compound	case	method	remark	energy of the saddle point relative to the starting site, without zero-point energy [eV]
O migration (outward) at NbSi₂(101̄2) (Si termination)	O adlayer at 4.9 at./nm² (5 at./cell), only the most weakly held atom starting below the surface, from its energetically preferred site within a depth of 2.15 Å to its preferred surface site	BEEF-vdW on rescaled rev-vdW-DF2 geometries	not checked against measurements; a lower route may have been missed; the saddle leads to a state with another adatom moved; not the effective barrier, as the route passes a lower minimum that would trap the atom	0.29